crystal	space group	case	functional	remark	result
F-43m ZnTe containing 5.6×10²⁰ cm⁻³ of Li_Zn defects (3.12% of Zn sites)	-	periodic array of neutral dopants, at the undoped r2SCAN+rVV10 lattice, no spin-orbit coupling	TASK on r2SCAN geometries	not checked against measurements	E_VBM − E_F of the pure host at equal hole concentration with a homogeneous compensating background charge 0.164 eV
hexagonal gallium(III) nitride	-	zinc-fluorine pair (Zn_{Ga}–F_{N}), charge 0, spin 1/2, about C1 symmetry, nucleus: N with 4 Ga at 1.93 to 1.95 Å, 1.95 Å from the atom with the most spin	HSE	this charge is never the stable one	a_iso(¹⁴N) 35.5 MHz; dipolar hyperfine coupling T of ¹⁴N (A∥ = A_iso + 2T) 3.35 MHz; ¹⁴N nuclear quadrupole coupling constant 0.09 MHz; site spin magnetisation (Voronoi-cell integration) 0.076 electrons; s-orbital spin population in the atom's PAW sphere 0.012 electrons; PAW-sphere p spin population of the atom 0.044 electrons
SiO2(101) (α-cristobalite, 4.9 single silanols/nm²)	-	band of the O-H stretch of weakly hydrogen-bonded OH bonded to Si (the higher in wavenumber of 2 such; 2 modes per cell) at the reacting site before the step Hf-O-H* + HfCl4 → Hf-O-HfCl3* + HCl (earlier: HfCl4 binds at O-H and loses Cl as HCl, then H2O replaces the grafted group's Cl with OH, releasing HCl (three times)), 1.6 nm² cell	GGA-PBEsol	not checked against measurements; rough, from few k-points	integrated IR absorption intensity per cell, summed over both in-plane polarisations 670 km/mol
amorphous indium-zinc oxide (1:2 In:Zn)	-	O atom (bonded to 2 In and 2 Zn at 2.03 to 2.24 Å), defect-free, quenched sample 5	LAK on r2SCAN geometries	such values missed their lab check; a learned potential made the glass	¹⁷O NMR quadrupolar coupling parameter C_Q 3.93 MHz
inward diffusion of H at the Si/Ti-terminated C54-TiSi2(131) surface	-	axes a < b < c, the most weakly bound atom of an adsorbed layer of 9.5 H atoms/nm² (7 per cell), with the others left on the surface, from its most stable site up to 2.15 Å deep to that 2.15 to 4.3 Å deep	RPBE on rescaled rev-vdW-DF2 geometries	not checked against measurements	overall activation energy (no ZPE) 0.46 eV
BH3 + Br → BH2 + HBr reaction with all species adsorbed on W(110)	-	-	r2SCAN+rVV10//rev-vdW-DF2	the same calculation in rev-vdW-DF2 missed its lab check; a lower path, on which other bonds change too, may exist	activation barrier with respect to the separately adsorbed reactants 2.97 eV
clean (100) surface of TiN	-	surface Ti atom (bonded to H and 5 N; 0.1 Å below the adsorbate-free surface's top heavy atom) beside reacted SiH3Cl (split into SiH3 (on N and Ti) and Cl (on Ti)), coverage 0.86 per nm²	RPBE ΔSCF on r2SCAN+rVV10 geometries	its lab check passed, but had no case like this; other products may be lower	titanium 2p3/2 core-electron binding energy shift (ΔCEBE) from the same level in the substrate -0.06 eV
rhenium	P63/mmc, No. 194	substrate-free layer, 1.34 nm thick, parallel to the (0001) plane, 6 atomic layers	PBEsol on rescaled r2SCAN geometries	-	N(E_F) 0.662 states/(eV atom)
dimerized (100) face of Si0.5Ge0.5, each dimer carrying OH on its silicon atom and H on its germanium atom, with the OH groups zigzagging from side to side along the row	-	Al atom (in C4H10Al; bonded to 2 C, and to O of the surface) of reacted AlEt3 (split into C4H11AlO (with OH from the slab, with no bond to the surface) and C2H5 (on Si)), coverage 0.82 per nm²	r2SCAN ΔSCF on r2SCAN+rVV10 geometries	not checked against measurements; one random arrangement of the alloy; other products may be lower	Al 2p3/2 binding energy shift with respect to Al bound to 3 C in gas-phase triethylaluminum -0.43 eV; initial-state part of the Al 2p3/2 shift (relative to Al bonded to 3 C in gaseous AlEt3) 0.68 eV; final-state (screening) part of the Al 2p3/2 shift (relative to Al bonded to 3 C in gaseous AlEt3) -1.11 eV
the reaction Co(CO)2(NO)* → Co(CO)(NO)* + CO* on Co(0001)	-	-	RPBE//rev-vdW-DF2	this method puts whole depositions too far uphill; a ligand is bound by another atom than usual	surface reaction energy ΔE, each adsorbate in its own cell -0.21 eV
corundum (aluminum oxide)	-	silicon-calcium pair (Si_{Al}–Ca_{Al}), charge -1, spin 1/2, about C1 symmetry, nucleus: O with 3 Al at 1.80 to 1.94 Å, 2.36 Å from the atom with the most spin	HSE	this charge is never the stable one	¹⁷O HFC principal value A_ii (lowest in magnitude) -93.2 MHz; ¹⁷O principal hyperfine coupling constant (middle by magnitude) -93.3 MHz; ¹⁷O principal hyperfine coupling constant (largest in magnitude) -129 MHz; A_iso^core(¹⁷O) 7.93 MHz
InGaZnO4	P2/m	Sn on Ga's site next to a vacancy of In, with its cations ordered, on the In site with 6 O neighbours at a mean 2.19 Å, net spin 1 μB at charge -1 and 0 μB at charge -2	r²SCAN	the same atoms are lower as another defect	mass-weighted structural difference ΔQ = (Σ m_i ΔR_i²)^½ between charge states -1 and -2 1.10 amu^½ Å; maximum atomic displacement between charge states -1 and -2 0.06 Å